Calculated properties

Compound & Space group & Method & Remark & Magnetization M [μB per atom] \\
\hline
Ag6Au2Te3S & Imm2 & r2SCAN+rVV10 & - & 0.00 \\
Li2Tc4O9 (lithium technetium oxide) & C2/c & DFT (r2SCAN) & - & 0.00 \\
ScTiMn3Fe & C2/m & DFT (r2SCAN) & - & 0.60 \\
CrGa4Ge (chromium gallium germanide) & I4/mcm & DFT (r2SCAN) & - & 0.00 \\
CuInXeBr4 & C2/c & r2SCAN+rVV10 & - & 0.00 \\
CaCuZnMnSe4 & P4/nmm & DFT (r2SCAN) & the magnetic order is undecided & 0.50 \\
K3Mg3Co5Ir4O24 & P312 & r2SCAN+rVV10 & the magnetic order is undecided & 0.31 \\
Cu-Sn compound Cu6Sn & R-3m & DFT (r2SCAN) & - & 0.00 \\
Cu2FeRh3O7 (copper iron rhodium oxide) & P-1 & r2SCAN+U & - & 0.00 \\
CoMn2WO6 (cobalt manganese tungsten oxide) & R3 & r2SCAN+U & - & 0.00 \\
GeNbSbO5 & Cmcm & r2SCAN+rVV10 & - & 0.00 \\
PrCuO3 (praseodymium copper oxide) & R-3c & r2SCAN+U & 4f moments left out & 0.00 \\
Fe2Al7Si2 (iron aluminum silicide) & P21/c & DFT (r2SCAN) & - & 0.00 \\
AlB3N4 & P-43m & DFT (r2SCAN) & - & 0.00 \\
Pa-Ni-Ag compound PaNiAg4 & Pmmn & DFT (r2SCAN) & the magnetic order is undecided & 0.04 \\
YPtCrO5 (yttrium platinum chromium oxide) & Pbam & r2SCAN+U & - & 0.00 \\